First-principles data

[r2SCAN+rVV10] one Al atom on free-standing monolayer 1T-PtS2 with one S vacancy in the upper face, at the transition state for passing through (remark: the spin state depends on the k-mesh): Hirshfeld magnetic moment of Al = 0.12 μB, total magnetization = 3 μB
[r2SCAN+rVV10] free-standing monolayer 1H-MoS2 with a 21.8°, S-S-bonded 5-7 tilt boundary and one adsorbed Al atom, at the site of strongest binding (remark: the spin state depends on the k-mesh): Hirshfeld magnetic moment of Al = 0.00 μB, total magnetization = 3 μB